At the r²SCAN+rVV10//rev-vdW-DF2 level, the dissociation of adsorbed MoO2Br into adsorbed MoOBr and O on Mo(110) (remark: this method puts whole depositions too far uphill) shows a reaction energy (each species adsorbed separately) of -0.63 eV.

At the rev-vdW-DF2 level, the dissociation of adsorbed POF3 into adsorbed PF3 and O on Ru(0001) (remark: not checked against measurements) shows a reaction energy (each species adsorbed separately) of -1.16 eV.